Simulation summary

* Al1 Ga4 N1 P4 (space group No. 1), -2.4% equibiaxial strain in (001), other strain components zero: DFT-HSE06 average distance from each atom to its closest neighbor 2.120 angstrom, d_min(P–first shell) 2.298 angstrom, longest P–neighbour distance in the first coordination sphere 2.341 angstrom
* Mg1 Pb3 Se5 Sn1 (space group No. 160), lattice fixed to that of MgPb3SnS5: DFT-r2SCAN average distance from each atom to its closest neighbor 2.865 angstrom, mean distance between the selenium site and the 6 closest atoms 2.904 angstrom